Simulation summary

| formula | symmetry | functional | result |
|---|---|---|---|
| NASICON-type RbTi2P3O12 | - | r²SCAN shifted to the HSE06 gap | refractive index at long wavelengths 1.83; electronic permittivity 3.33; refractive index at 589 nm 1.87; birefringence at long wavelengths 0.031; birefringence at 589 nm 0.033; Abbe number 23 |
| Mn3Y2Sb3O14 | No. 12 | r²SCAN+U | net moment 0.18 μB/atom |
| molybdenum nickel phosphide Mo2NiP | No. 12 | DFT (r2SCAN) | elastic constant (C44) 108 GPa; elastic constant (C55) 106 GPa; elastic constant (C66) 86.2 GPa; elastic constant (C15) -26.0 GPa; elastic constant (C25) 23.4 GPa; elastic constant (C35) -18.0 GPa |
| intermetallic La11Ni4Ag9 | No. 65 | DFT (r2SCAN) | resistivity times mean free path along worst axis 32.7 ×10⁻¹⁶ Ω m² |